DFT results

DFT-r2SCAN predicts that alpha-lithium iodate has an E_f of -1.00 eV/atom. When LiIO3 (P63) is measured, the formation enthalpy is -122.35 kcal/mol (298 K).

HSE06 + SOC gives electrons in Ba2Sr(AsO4)2 (R-3m) a Seebeck coefficient at room temperature and a carrier concentration of 1e+18 cm⁻³ of -379 μV K⁻¹, a Seebeck coefficient at room temperature and a carrier concentration of 1e+19 cm⁻³ of -191 μV K⁻¹ and a Seebeck coefficient at room temperature and a carrier concentration of 1e+20 cm⁻³ of -57 μV K⁻¹.